Computed values

## LaNiO₃ (space group No. 62), double counting: following, kelvin: 600
PBEsol+DMFT at 600 K results
magnetic-ion contribution to the states at the poorer edge of the DMFT gap (0 if there is no gap or a wide band sets it): 0.0 %